Simulation summary

| Formula | Symmetry | Functional | Bulk modulus B [GPa] |
|---|---|---|---|
| intermetallic CoNi$_2$Cu$_3$ | Pmmm | MACE-MPA-0 (machine-learned potential) | 170 |
| intermetallic Ni$_3$Al$_5$ | C2/m | EAM (force field) | 87 |